Computed values

According to DFT-PBEsol, AlSi [Cmmm] has an E_form of 0.20 eV per atom.